crystal & system & functional & remark & initial-state O 1s binding-energy shift (relative to its element's mean in the defect-free film) [eV] & initial-state O 1s binding-energy shift (relative to the same atom without the defect) [eV] \\
\hline
amorphous InGaZnO4 generated with a cooling rate of 270 K/ps & O atom (bonded to 2 In and 1 Ga; 3.30 Å from the defect) at interstitial H (charge +1; as a hydroxyl; nearest metals Zn at 2.5 Å, In at 2.8 Å, In at 2.8 Å, Ga at 3.0 Å and In at 3.1 Å) & r²SCAN & not checked against measurements; a learned potential made the glass; without the cell's charged background, about 0.2 eV higher per unit of positive charge; with the core hole its sign may differ & -0.01 & 0.16 \\